{"compound": "Cu2 La1 Ni3", "space_group": "P6/mmm, No. 191", "system": "under biaxial strain of +2.4% in the (0001) plane", "method": "r²SCAN", "lowest zone-centre optic mode frequency (negative when imaginary) [cm^-1]": 53.21}
{"compound": "V1 Zn5", "space_group": "Cmmm, No. 65", "method": "r²SCAN", "lowest zone-centre optic mode frequency (negative when imaginary) [cm^-1]": 123.2}
{"compound": "Ca2AuSn", "space_group": "P4/mmm", "method": "PBEsol", "lowest zone-centre optic mode frequency (negative when imaginary) [cm^-1]": 66.72}
{"compound": "Hg2 Mg1 Te4 Zn1", "space_group": "P-4m2, No. 115", "system": "keeping the CdHg2ZnTe4 lattice", "method": "PET-OMat-S (machine-learned potential)", "lowest zone-centre optic mode frequency (negative when imaginary) [cm^-1]": 23.88}
{"compound": "indium phosphide (InP)", "system": "+1.2% shear, axes [110] and [001]", "method": "PBEsol", "lowest zone-centre optic mode frequency (negative when imaginary) [cm^-1]": 295.3, "Tr(κL)/3 at 300 K [W/m·K]": 61.83, "direction-averaged lattice contribution to the thermal conductivity at 300 K with every element isotopically pure [W/m·K]": 62.46, "measured": "unstrained InP (F-43m): thermal conductivity 67 W/(m K) (298 K)"}
{"compound": "Ga3 Mg1 Sr1", "space_group": "I-4m2, No. 119", "system": "keeping the SrMgAl3 lattice", "method": "r²SCAN", "lowest zone-centre optic mode frequency (negative when imaginary) [cm^-1]": 85.21}
{"compound": "Cu2 In3 La1", "space_group": "P6/mmm, No. 191", "method": "LDA", "lowest zone-centre optic mode frequency (negative when imaginary) [cm^-1]": 24.80}
{"compound": "hexagonal tungsten carbide", "method": "AM05", "lowest zone-centre optic mode frequency (negative when imaginary) [cm^-1]": 608.0}